DFT results

[PBE] MgCd3S4 [Amm2], -4.5% uniaxial strain along [001], other dimensions held: mean nearest-neighbour distance = 2.477 Å, smallest first-neighbour distance of magnesium = 2.438 Å, longest Mg–neighbour distance in the first coordination sphere = 2.449 Å
[SevenNet-l3i5 (machine-learned potential)] SnTiO₂ [P6̄]: lowest optical-branch frequency at the BZ center (negative for an imaginary mode) = -83.21 1/cm
[PBE] SnCdZn2O4 [Pm]: enthalpy of formation = -1.2 eV atom⁻¹
[PBEsol] PdNiAgIn₂ [P3m1], under biaxial strain of +1.5% in the (0001) plane: strain along the (0001) plane normal = -0.944 %
[PBEsol] HfZr₃O₈ [Pmm2], under biaxial strain of +1% in the (100) plane: m_h* (harmonic average over directions) = 1.196 m_e, strain energy = 1.740 meV per atom, mean in-plane stress σ_∥ (positive = tensile) = 2.827 GPa
[EAM (force field)] CoNiCu [I4mm] (remark: without LO-TO splitting): ω_max(Γ) = 270 1/cm
[PBEsol] MgAg₂SnS₄ [I4̄]: enthalpy of formation = -0.5 eV atom⁻¹
[PBE+U] Ba₆MnCo₃O₁₂ [C2]: enthalpy of formation = -2.3 eV atom⁻¹